BeP2Si, (11-20)-oriented slab, roughly 11 angstroms thick, using the ordered phase's crystallographic axes / PBEsol+D3 / conduction band minimum below the vacuum level: 5.1 eV
HfZr2S6 (space group P-3m1), (0001) surface, 8.7 Å film / SCAN (remark: doubtful: it includes the strain energy of another functional's geometry) / specific surface energy: 0.7 J m-2
ThHg2 (space group P63/mmc), (11-20) surface, 9.7 Å film / DFT (PBEsol) / work function φ: 4.2 eV
Si6Ge5Sn (space group P3m1), neutral Ge-on-Si antisite (site 2 of 6), 36-atom cell / DFT (PBEsol) / average outward displacement of the defect's nearest neighbors: 0.040 Å / largest displacement of a host atom: 0.041 Å
SSeZr, nanosheet / DFT (r2SCAN) / unit-cell edge length a: 3.750 Å / cell parameter along the b axis: 6.493 Å / average nearest-neighbor distance: 2.611 Å / thickness d from the bottommost to the topmost atom: 3.204 Å / mean Se–neighbor distance (3 nearest neighbors): 2.693 Å
rhombohedral Ge3N8Si3 (space group R-3m), Al_Si (6-fold site), 1 out of 6 / DFT (PBEsol) / unit-cell edge length a: 5.676 Å / length of lattice vector c: 13.88 Å / average distance from the impurity site to the 6 nearest atoms: 1.990 Å / lattice volume change on a per-atom basis: 1.147 %
tetragonal Al3CuIrNi (space group P4mm), neutral Al_Ir, calculated in a cell of 24 atoms / DFT (PBE) (remark: doubtful: the result may have an error that comes from the set-up or the analysis) / average outward displacement of the defect's nearest neighbors: 0.022 Å
trigonal Te (space group P3_121), Bi_Te, 1 out of 27 / LAK (remark: doubtful: it includes the strain energy of another functional's geometry) / substitutional energy: 0.3 eV